{"compound": "monoclinic ZrO2", "space_group": "P21/c, no. 14", "system": "vanadium-for-Zr substitution, charge 0, spin 1/2, about C1 symmetry, nucleus: O with 1 V at 1.90 Å and 2 Zr at 2.09 to 2.10 Å, 1.9 Å from the atom with the most spin", "method": "DFT-HSE06", "¹⁷O HFC principal value A_ii (lowest in magnitude) [MHz]": -5.02, "¹⁷O A-tensor eigenvalue of intermediate magnitude [MHz]": 7.08, "¹⁷O A-tensor eigenvalue of largest magnitude [MHz]": 9.10, "core contribution to the ¹⁷O Fermi contact term [MHz]": -0.91}
{"compound": "HfO2", "space_group": "Pca21, no. 29", "system": "nearest-neighbor F_{O}–C_{O} pair, charge +2, spin 1/2, on the O site with 3 Hf at a mean 2.10 Å and the O site with 3 Hf at a mean 2.10 Å, about C1 symmetry, nucleus: O with 3 Hf at 2.04 to 2.12 Å, 2.71 Å from the atom with the most spin", "method": "DFT-HSE06", "remark": "the electron may be partly the host's own", "¹⁷O HFC principal value A_ii (lowest in magnitude) [MHz]": -4.03, "¹⁷O A-tensor eigenvalue of intermediate magnitude [MHz]": -4.37, "¹⁷O A-tensor eigenvalue of largest magnitude [MHz]": -13.8, "core contribution to the ¹⁷O Fermi contact term [MHz]": 2.08}